First-principles data

formula  space group  functional  average DOS within approximately ±0.4 eV of the Fermi level [states/eV per atom]
HfZr$_2$Ga$_2$  #127  LDA  1.038